First-principles data

When a pair made of zinc substituting for aluminum and zinc substituting for aluminum in 2H-AlN (charge 0, spin 1, about Cs symmetry, nucleus: N with 2 Al at 1.86 to 1.87 Å and 2 Zn at 1.98 to 2.20 Å, with the most spin) is calculated with r2SCAN on HSE06 geometries (remark: sensitive to the k-mesh; in a test radical the isotropic part was over 25% off the all-electron value), the a$_{iso}$(¹⁴N) is 18.8 MHz and the ¹⁴N anisotropic hyperfine constant b (A∥ = a + 2b) is 14.4 MHz.